We ran EAM (force field) on Al4Au4TiZr3 (C2/m) (remark: doubtful: it relaxed to a cell whose proportions differ from the given one's by over 8%) and found that its Debye temperature Θ_D from the average sound velocity is 206.0 K.
When Ga2O5Zn2 (R3m) (ε_biax = -1.5% in the (10-10) plane) is calculated with HSE06 (remark: without LO-TO splitting), the highest Γ-point phonon frequency is 687 cm-1.